First-principles data

Compound	System	Method	Remark	Defect level (-1/-2) above EV of a-Si3N4 [eV]
regular Si atom (as a self-trapping site) near the interface of SiO2 on Si3N4	5.4 Å from interface 1 in a-Si3N4, coordinated by 4 N	TASK	one site in one model; the glass itself may hold the carrier; the carrier is trapped on other atoms nearby; not converged with the cell's size; the same calculation in HSE06 missed its lab check	3.71